With DFT-PBEsol, we obtain for CsRb<sub>3</sub>S<sub>2</sub> [P-4m2, #115] an elastic-constant Debye temperature T<sub>D</sub> of 147.8 K. With DFT (r2SCAN), we obtain for SnHg2Se2Te [Imm2] (remark: doubtful: it relaxed to a cell whose proportions differ from the given one's by over 8%) an elastic-constant Debye temperature T<sub>D</sub> of 125.8 K. With DFT-PBEsol, we obtain for Pb<sub>2</sub>CdS<sub>2</sub>Se [P3m1, #156] an elastic-constant Debye temperature T<sub>D</sub> of 209.9 K. Calculations on HfIn2Al [I-4m2] with hybrid DFT (HSE06) yield an elastic-constant Debye temperature T<sub>D</sub> of 315.8 K.